Simulation summary

[HSE12] RuCo2Al3 (P4/mmm), (110) surface, 6.1 Å film: computed electronic band gap = 0.00 eV